Computed values

According to the study of a defect (r2SCAN, against HSE06's band edges), Bi on Se's site in MgZn3Se4 (space group P-43m) has a ΔH_f of the defect at E_F = E_VBM + E_g/2 in its most favorable growth limit of 1.74 eV.

According to the study of a defect (r2SCAN+rVV10, against HSE06's band edges), interstitial chlorine in beta-tin monosulfide has a ΔH_f of the defect at E_F = E_VBM + E_g/2 in its most favorable growth limit of 1.95 eV and an interstitial formation energy at mid-gap (elemental reference) of 0.32 eV.

At the the study of a defect (r2SCAN+rVV10, against HSE06's band edges) level, phosphorus incorporated on the sulfur sublattice in SbS₂ (space group C2/m, monoclinic) shows a ΔH_f of the defect at E_F = E_VBM + E_g/2 in its most favorable growth limit of 1.50 eV.

At the the study of a defect (r2SCAN, against HSE06's band edges) level, interstitial hydrogen in orthorhombic calcium metagermanate perovskite shows a ΔH_f of the defect at E_F = E_VBM + E_g/2 in its most favorable growth limit of 0.58 eV.

According to the study of a defect (r2SCAN, against HSE06's band edges, with one trapped carrier's self-interaction removed), interstitial Cl in ZnCN2 (space group I-42d) has a ΔH_f of the defect at E_F = E_VBM + E_g/2 in its most favorable growth limit of 2.65 eV and an interstitial formation energy at mid-gap (elemental reference) of 0.37 eV.

According to the study of a defect (r2SCAN, against HSE06's band edges), interstitial copper in PtSi₆₄ (space group R-3m, rhombohedral) has a ΔH_f of the defect at E_F = E_VBM + E_g/2 in its most favorable growth limit of 1.10 eV and an interstitial formation energy at mid-gap (elemental reference) of 1.00 eV.

At the the study of a defect (r2SCAN+rVV10, against HSE06's band edges) level, Fe on As's site in AsS2 (space group P21) shows a ΔH_f of the defect at E_F = E_VBM + E_g/2 in its most favorable growth limit of 1.57 eV.

According to the study of a defect (r2SCAN, against HSE06's band edges), interstitial aluminum in InZn₃AgS₅ (space group P1, triclinic) has a ΔH_f of the defect at E_F = E_VBM + E_g/2 in its most favorable growth limit of 3.49 eV and an interstitial formation energy at mid-gap (elemental reference) of 1.22 eV.

At the the study of a defect (r2SCAN+rVV10, against HSE06's band edges) level, interstitial carbon in Ag₂GeTe₂Se (space group Cmc2₁, orthorhombic) shows a ΔH_f of the defect at E_F = E_VBM + E_g/2 in its most favorable growth limit of 2.97 eV and an interstitial formation energy at mid-gap (elemental reference) of 2.97 eV.

According to the study of a defect (r2SCAN, against HSE06's band edges), chlorine incorporated on the tellurium sublattice in Cd₂OTe (space group I-42d, tetragonal) has a ΔH_f of the defect at E_F = E_VBM + E_g/2 in its most favorable growth limit of -0.88 eV.

At the the study of a defect (r2SCAN, against HSE06's band edges) level, interstitial H in Al2Si2O7 (space group C2/c) shows a ΔH_f of the defect at E_F = E_VBM + E_g/2 in its most favorable growth limit of 1.36 eV.

At the the study of a defect (r2SCAN, against HSE06's band edges) level, interstitial bromine in ZnCu₂GeTe₄ (space group I-4, tetragonal) shows a ΔH_f of the defect at E_F = E_VBM + E_g/2 in its most favorable growth limit of 2.95 eV and an interstitial formation energy at mid-gap (elemental reference) of 1.87 eV.